Calculated properties

- zinc-blende GaP (space group F-43m), interstitial Ag: DD-RSH-CAM (remark: this charge state isn't settled) distance from the Ag atom to its nearest neighbour, P (charge +1) 2.46 Å, distance from the Ag atom to its nearest neighbour, P (charge -1) 2.30 Å